Calculated properties

Within HSE06, an O vacancy with added 2 F near the interface of SiO2 on the polar faces of GaN (depth 0.7 Å in a-SiO₂ from interface 1 with the Ga face (0001) of GaN) (remark: one site in one model; not checked against measurements) is found to have a passivation energy gain relative to 2 free F atoms (positive = bound), for charge 0 both with and without the added atoms of 10.72 eV, a binding energy (positive if bound) relative to 2 free F atoms (Fermi level at the VBM of GaN) of 7.19 eV, a binding energy (positive if bound) relative to 2 free F atoms (Fermi level at mid-gap of GaN) of 10.41 eV and a binding energy (positive if bound) relative to 2 free F atoms (Fermi level at the CBM of GaN) of 10.72 eV. Within harmonic transition-state theory on optB88-vdW//rev-vdW-DF2, the reaction Mo(PhEt)2* → Mo(PhEt)* + PhEt* on Mo(110) precovered with 9.1 H per nm² (1.75 nm² cell, PhEt: ethylbenzene) (remark: the same calculation in rev-vdW-DF2 missed its lab check on clean surfaces' barriers; the path may rise further; only an estimate, as no saddle converged; may be too fast, as any rise to the separated fragments isn't counted) is found to have a log10 of the rate constant of the forward reaction in s⁻¹ at 200 °C of -0.1, a log10 of the rate constant of the forward reaction in s⁻¹ at 300 °C of 2.1 and a log10 of the rate constant of the forward reaction in s⁻¹ at 400 °C of 3.6. Within DD-PBE0 on HSE06 geometries, a complex of N at an interstitial site and O at an interstitial site (Nᵢ–Oᵢ) in silicon (Si) (charge 0, spin 1/2, about Cs symmetry, nucleus: Si with 1 O at 1.64 Å, 1 N at 1.74 Å and 2 Si at 2.32 to 2.33 Å, 2.94 Å from the atom with the most spin) (remark: this charge is never the stable one; the isotropic part lacks core polarization) is found to have a ²⁹Si isotropic hyperfine coupling constant of -31.1 MHz and a ²⁹Si dipolar hyperfine coupling T (A∥ = a_iso + 2T) of -1.91 MHz. An O atom (bonded to 2 In and 1 Zn; 3.10 Å from the defect) at an O vacancy holding two H (charge 0; as two H on metals; the missing O was bonded to 3 In and 1 Ga; nearest metals Ga at 1.9 Å, In at 2.3 Å, In at 2.4 Å, In at 2.8 Å and In at 3.6 Å) in amorphous InGaZnO4 of low density (5.53 g/cm³) was studied in r2SCAN (remark: such values missed their lab check; a learned potential made the glass; includes a lasting rearrangement of the glass), where its electric quadrupole coupling constant C_Q of the O-17 nucleus equals 4.11 MHz and its EFG asymmetry parameter η equals 0.25. SiF₂Br⁻(g) → SiF₂⁻(g) + Br(g) was studied in ωB97M-V//ωB97X-D3(BJ) (remark: not checked against measurements), where its E_diss at 0 K equals 4.37 eV. the gas-phase reaction InH2(tBu) → InH + isobutane was studied in CCSD(T)//PBE0-D3(BJ) (remark: not checked against measurements), where its reaction enthalpy at 298 K equals -46.9 kJ/mol. the loss of one O atom from adsorbed RuO(CH₂CHCHCH₂) to the Ru(10-15) surface, leaving Ru(CH₂CHCHCH₂)* and O* was studied in harmonic transition-state theory on RPBE//rev-vdW-DF2, where its log10 of the reverse reaction rate per site in s⁻¹ at unit coverages and 300 °C equals 5.0. An O atom (neighbours Zn at 1.84 Å (which has 3 O), Zn at 2.01 Å (4 O), Zn at 2.08 Å (4 O), Zn at 2.35 Å (5 O); 3.54 Å from the defect) at an O vacancy (charge +2; the missing O was bonded to 1 In and 3 Zn; nearest metals In at 2.1 Å, Zn at 2.3 Å, Zn at 2.7 Å, Zn at 3.1 Å and Zn at 3.2 Å) in amorphous InZnO_x (In/Zn = 1/3) was studied in HSE06 on r²SCAN geometries (remark: such values missed their lab check; a learned potential made the glass), where its electric quadrupole coupling constant C_Q of the O-17 nucleus equals 3.47 MHz and its EFG asymmetry parameter η equals 0.33. H trapped at a vacancy of Sc in ScAl in Pm-3m (H next to 2 Al and 3 Sc) was studied in RPBE on rescaled r²SCAN geometries (remark: not checked against measurements), where its vacancy trapping energy of interstitial hydrogen neglecting zero-point energy (positive when trapping is favorable) equals 0.08 eV and its Eb(H–vacancy) for interstitial H (positive = bound, incl. r²SCAN ZPE) equals 0.06 eV. Within ωB97M-V/C-PCM//B3LYP-D4, the breaking of the Si-O bond in a cluster model of SiO₂, Si(OH)₂F-OSiH₃, on reaction with HF in the aqueous phase (no further explicit waters, etchant at 1 mol/L, associative path) (remark: this method missed its lab check) is found to have a G_rel of the reactant complex (RC) at 25 °C, with the infinitely separated reactants set to zero of 10.7 kJ/mol, a relative Gibbs energy of TS1 (Si-F bond forming and H transfer, 25 °C, separated reactants taken as zero) of 96.9 kJ/mol, a relative free energy ΔG of the adduct IM1 at 25 °C (separated reactants taken as zero) of 7.6 kJ/mol, a ΔG‡(TS2, H transfer) measured from the separated reactants at 25 °C of 97.3 kJ/mol, a second-intermediate free energy referenced to the free reactants (adduct, 25 °C) of 24.6 kJ/mol and a Gibbs free energy change from the separated reactants to the product complex at 25 °C of 1.2 kJ/mol. Within r2SCAN, a Ga atom (bonded to 4 O; 3.26 Å from the defect) at interstitial H (charge +1; as a hydroxyl; nearest metals Ga at 2.6 Å, Zn at 2.6 Å, Ga at 2.6 Å, Ga at 2.9 Å and Ga at 3.3 Å) in amorphous indium gallium zinc oxide with an atomic ratio of In:Ga:Zn = 2:3:1 (remark: not checked against measurements; a learned potential made the glass; without the cell's charged background, about 0.2 eV higher per unit of positive charge; with the core hole its sign may differ) is found to have an initial-state Ga 1s core-level binding energy shift relative to the Ga average in the defect-free film of -0.34 eV and a Ga 1s binding energy shift without final-state effects, relative to the same atom in the absence of the defect of 0.21 eV. Within rev-vdW-DF2, NH on a ScSi(010) surface terminated by both Sc and Si atoms (indexed with c < a < b) (remark: the program warned about an electronic state) is found to have a Bader net charge Q_ads of -1.40 e, an adsorbate-induced work function change, one adsorbate per 1.16 nm² of 0.05 eV and a highest adsorbate normal-mode frequency (harmonic approximation) of 3316 cm-1. Within r²SCAN+rVV10, an adsorbed Cu6 cluster on Si₀.₅Ge₀.₅(100)-(2×1) with the dangling bond of each surface dimer atom saturated by one H (minimum-energy surface-parallel geometry) (remark: the flat form isn't level) is found to have a shortest Cu-Cu distance in the cluster of 2.28 Å, a nearest-neighbor distance to a surface H atom of 1.62 Å, a Q_Bader of the cluster of -0.04 e, a cluster net spin magnetic moment from Hirshfeld analysis of 0.0 μ_B and an adhesion energy from a single-point free-cluster reference at the supported geometry (positive if bound) of 5.96 eV. wurtzite GaN with Li on 12.5% of the cation sites and Zr on 25% of the cation sites (stress-free, one quasi-random Ga30Zr12Li6N48 cell, single domain) was studied in LDA (remark: the same calculation in r2SCAN+rVV10 missed its lab check), where its piezoelectric coefficient d33 equals 28.0 pm/V, its piezoelectric coefficient d31 equals -9.8 pm/V, its piezoelectric coefficient d15 equals -3.4 pm/V and its d33,f piezo coefficient of a clamped thin film (c-axis direction) equals 16.04 pm/V. The reaction Cl* → Cl(g) (desorption of a radical) at a surface Si atom at a step's edge on otherwise hydrogen-terminated 4H-SiC(000-1) surface with steps one bilayer high (H* on an Si next to the site, 2.62 nm² cell) was studied in r²SCAN+rVV10 (remark: not checked against measurements), where its desorption energy equals 4.85 eV. Within ωB97M-V//ωB97X-D3(BJ), the gas-phase ion-pair formation e⁻ + AuCl(CNMe) → Au(CNMe)⁺ + Cl⁻ + e⁻ (CNMe: methyl isocyanide) (remark: not checked against measurements) is found to have a thermodynamic energy threshold E_thr at 0 K of 7.39 eV. Within rev-vdW-DF2, SiI₂OCH₃ adsorbed on the Si-terminated HfSi(210) surface (b < c < a) (remark: this method missed its lab check) is found to have a ΔE_form against gas-phase CH₄, H₂O, SiH₄, HI and H₂ of -3.55 eV. The reaction Hf(NO3)4 → HfN4O12* (with its ring open) at a full inhibitor layer of acetic acid (bound by AcOH → C2H3O2* + ½ H2; 6.7 per nm²) on Cu (111), bare (cell footprint 1.48 nm², gas pressure set to 10 Pa) was studied in transition-state theory on rev-vdW-DF2//r²SCAN+rVV10 (remark: not checked against measurements; an unconfirmed saddle; the inhibitors move aside, over an unknown barrier; with estimated vibrations), where its Arrhenius activation energy of the surface reaction starting from the adsorbed state at 250 °C equals 1.21 eV, its log10[k(250 °C)/s⁻¹] for the adsorbed precursor state reacting equals 1.4, its log10 of the back-reaction rate constant in s⁻¹ at 250 °C equals 0.1 and its log10 of the gross forward rate per site in s⁻¹ at 250 °C, not corrected for the reverse reaction equals -7.8. Within ωB97M-V//ωB97X-D3(BJ), gaseous SnMe3Ph (name: trimethyl(phenyl)tin) (remark: not checked against measurements) is found to have a vertical ionization energy of 8.81 eV and an adiabatic ionization potential of 8.42 eV. Within PBEsol on r²SCAN geometries, La migration by the vacancy mechanism in Al3Sc in Pm-3m (on Al's site, paired with a vacancy of Al) (remark: not checked against measurements) is found to have an Eb(solute–vacancy), with Eb > 0 for attraction of 1.45 eV. Within ωB97M-V/SMD//B3LYP-D4, the breaking of the Si-Ge bond in a cluster model of SiGe, SiH₂(GeH₃)-GeH₃, on reaction with HF in the aqueous phase (1 M etchant, 3 more waters treated explicitly, associative channel) (remark: this method missed its lab check; in ωB97M-V/SMD it lies below a neighboring minimum, so is no barrier from that side) is found to have a G(TS1) − ΣG(isolated reactants) at 25 °C (Si–F bond formation and 2 H transfers) of 72.9 kJ/mol and a ΔG‡ for H transfer via TS3 measured from the separated reactants at 25 °C of 82.5 kJ/mol. Within r2SCAN, an In atom (neighbours O at 2.07, 2.12, 2.15, 2.16 and 2.26 Å; nearest metal Zn at 3.14 Å; 6.0 Å from the defect) at an O vacancy holding one H (charge 0; as H on metal; the missing O was bonded to 1 In, 2 Ga and 1 Zn; nearest metals Ga at 1.8 Å, Zn at 2.1 Å, In at 2.3 Å, Ga at 2.5 Å and Ga at 3.5 Å) in amorphous indium gallium zinc oxide with an atomic ratio of In:Ga:Zn = 1:4:1 (remark: not checked against measurements; a learned potential made the glass; it may ionize in a larger cell; this method's Ga and In couplings were 30 to 70% too small in two measured radicals; the isotropic part lacks core polarization; this form is never the stable one in HSE06) is found to have an A_iso(¹¹⁵In) of 105 MHz, an A_min(¹¹⁵In) (hyperfine principal value of smallest magnitude) of 105 MHz, a principal value of A(¹¹⁵In) with the second-largest magnitude of 105 MHz and a ¹¹⁵In A-tensor principal value (largest by absolute value) of 106 MHz. Within HSE06 + one-dimensional multiphonon theory, a vacancy of Hf in monoclinic HfO2 in P21/c (net spin 0 μB at charge 0 and 1 μB at charge -1) (remark: a lower electronic state was found; the carrier changes its orbital on the way; one vibration describes it poorly; from an extrapolated curve; such values missed their lab check badly, and real capture can be far faster) is found to have a direct multiphonon-emission cross section for conduction-band electron capture at 300 K, q = 0 of 1.3e-17 cm², a direct multiphonon-emission cross section for conduction-band electron capture at 150 K, q = 0 of 1.6e-17 cm², a direct multiphonon-emission cross section for conduction-band electron capture at 450 K, q = 0 of 1.2e-17 cm², an electron capture coefficient Cn at 300 K by direct multiphonon capture, initial charge state 0 of 1.2e-10 cm³/s and an activation energy of the electron capture cross-section near 300 K, charge state 0 of -0.01 eV. Within DD-r²SCAN, a complex of a S-on-O substitution and an O vacancy (S(O)–V(O)) in quartz (silica) in P3₂21, #154 (overall spin moment 0 μB when the defect charge is 0, 1 μB when it is -1) (remark: the same atoms are lower as another defect) is found to have an E(-/0) - E_VBM of 9.40 eV and an E_CBM - E(-/0) of 1.18 eV. Within r²SCAN+rVV10, orthorhombic antipolar Hf₀.₅Zr₀.₅O₂ (space group No. 61, Pbca) containing zinc on 9.38% of its cation sites and charge-balancing oxygen vacancies on 4.69% of its O sites (0 GPa, Zr₁₅Hf₁₄Zn₃O₆₁ quasirandom supercell, single configuration) is found to have an average Bader charge per Zn atom of 1.38 e, an average Bader charge per Hf atom of 2.72 e, an average Bader charge per Zr atom of 2.68 e and an average Bader charge per O atom of -1.35 e. *BH₂N(C(CH₃)(NCH₃))(CH₃) → *BHN(C(CH₃)(NCH₃))(CH₃) + *H over Ni(111) was studied in rev-vdW-DF2 (remark: this method missed its lab check), where its barrier height from the adsorbed reactant to the transition state equals 0.21 eV and its ETS − E(gas-phase reactant) equals -2.12 eV. the Al vacancy on Al-terminated D513 Ni2Al3(10-10) (most stable bulk-truncated termination) was studied in RPBE + transition-state theory with r²SCAN vibrations (remark: the same calculation in r2SCAN missed its lab check on pure metals' adatoms), where its log10 of the single-defect diffusivity in the [010] direction in cm² s⁻¹ at 300 °C equals -12.5, its lg(δD) for surface mass transport parallel to [010], δD in cm³/s, T = 100 °C, stoichiometric crystal equals -34.6, its lg(δD) for surface mass transport parallel to [010], δD in cm³/s, T = 300 °C, stoichiometric crystal equals -25.6 and its lg(δD) for surface mass transport parallel to [010], δD in cm³/s, T = 400 °C, stoichiometric crystal equals -23.1. A Ge atom (bonded to 4 O at 1.72 to 1.74 Å; 5.6 Å into the amorphous GeO2 from the interface) in a stack of GeO2 on Ge(110) was studied in PBEsol ΔSCF on HSE06 geometries (remark: atoms' shifts narrowly missed their lab check; one small model of the interface; includes this model's interface dipole), where its Ge 2p binding energy shift relative to the average inside the Ge layer equals 1.93 eV, its initial-state contribution to the Ge 2p core-level shift relative to the mean line inside the Ge equals -0.04 eV and its Ge 2p final-state shift vs. the mean BE inside the Ge layer equals 1.97 eV. Within HSE06 band edges on the r²SCAN+rVV10 line-up, a shorted capacitor of tetragonal (P4mm) BaTiO3 (001) between TiC(001) electrodes (17 cation planes thick, ending in TiO2, rock-salt TiC strained to fit the film, abrupt single-domain model) (remark: this method missed its lab check; the electrode is strained by up to 8.2%; carriers spilled into the film in r2SCAN+rVV10, so barriers and fields reflect a pinned band edge, not the interface) is found to have an n-type Schottky barrier with polarisation pointing away from the interface of 1.02 eV, an electron barrier height for polarization directed toward the interface of 0.25 eV, a p-type SBH (polarization away from the interface) of 2.29 eV and a hole Schottky barrier height with polarization pointing toward the interface of 3.06 eV. a 5-layer stack of BN in Ab Ca Ab Ca Ac stacking (sites lettered from the bottom, anions in capitals) was studied in rev-vdW-DF2 with spin-orbit coupling (remark: not checked against measurements), where its mean on-site electrostatic potential of layer 2 with respect to that of layer 1 (layers labeled from the bottom) equals -103.0 mV, its mean on-site electrostatic potential of layer 3 with respect to that of layer 2 (layers labeled from the bottom) equals 131.9 mV, its mean on-site electrostatic potential of layer 4 with respect to that of layer 3 (layers labeled from the bottom) equals -133.9 mV and its mean on-site electrostatic potential of layer 5 with respect to that of layer 4 (layers labeled from the bottom) equals -30.8 mV. gaseous Nb(OMe)3⁻ (doublet, anion of: trimethoxoniobium) was studied in PBE0-D3(BJ)//ωB97X-D3(BJ), where its electronic energy of the S = 3/2 state relative to the S = 1/2 state equals 0.03 eV. Within r2SCAN, a complex of an O vacancy and H at an interstitial site (V(O)–Hᵢ) in anatase titanium dioxide in I4₁/amd, #141 (in the q = +1 charge state) (remark: the H fills the vacancy) is found to have a q_Bader(Ti) averaged over 2 atoms 2.0 Å from the defect center of 2.26 e, a Bader charge of one Ti atom 2.1 Å from the defect center of 2.28 e, a q_Bader(O) averaged over 2 atoms 2.4 Å from the defect center of -1.17 e, a q_Bader(O) averaged over 4 atoms 2.7 Å from the defect center of -1.17 e, a q_Bader(O) averaged over 2 atoms 3.0 Å from the defect center of -1.17 e and a q_Bader(O) averaged over 2 atoms 3.1 Å from the defect center of -1.16 e.